Computed values

Experimentally, Ni2MnGa (Fm-3m) has a saturation moment per atom of 1.05 μB.
Task: estimate the PBE result for Ni2MnGa in Fm-3m.
Answer: net moment 1.03 μB/atom